Computed values

Crystal & Symmetry & System & experiment & Theory & Result \\
\hline
Ga$_2$ZnCu$_3$Si$_5$AsP$_{12}$ & P1 & neutral Cu vacancy & - & r²SCAN & change in total cell magnetization due to one vacancy 0.00 μ_B \\
zinc nickel vanadium oxide Zn$_5$Ni$_{24}$VO$_{30}$ & C2/m & - & - & r2SCAN+U & maximum local moment m$_{max}$ 2.24 μ_B; J$_s$ 0.06 T; E(lowest non-FM order) − E(FM) -74 meV per magnetic atom \\
RhFe$_2$BO$_6$ & P2$_1$/c & - & - & r2SCAN+U & G 94 GPa; Young's modulus of elasticity 246 GPa \\
Cd$_2$Li$_2$PCl$_3$ & P-4m2 & - & - & r2SCAN+rVV10 & enthalpy of formation -1.32 eV atom⁻¹ \\
Li2MgC3 & P-4n2 & - & - & r²SCAN & energy separation to the next conduction band at the CBM 1.88 eV; smallest energy separation to the next band among states near the valence band maximum 0.00 eV; smallest principal effective mass of holes 0.48 m0; splitting between the spin-up and spin-down valence band maxima 0.00 eV; splitting between the top two valence bands at the VBM 0.00 eV \\
iron aluminum silicide Fe$_3$Al$_2$Si$_3$ & P-1 & - & - & r2SCAN+rVV10 & enthalpy of formation -0.31 eV atom⁻¹ \\
YBiO3 & R3c & - & - & r²SCAN & density ρ 7.23 g/cc; decomposition energy ΔE$_d$ (compound minus competing phases) 65 meV/atom; cohesive energy of the solid 5.52 eV atom⁻¹ \\
rock-salt HfN & Fm-3m & - & formation enthalpy = -369 kJ/mol, or -1.912 eV/atom (cubic, 298 K) & r2SCAN+rVV10 & enthalpy of formation -2.00 eV atom⁻¹ \\